AuCsSe3Si in C2/m by r²SCAN+rVV10 -> electric field gradient V_zz at Au -52.3 ×10²¹ V/m², EFG asymmetry (Au) 0.06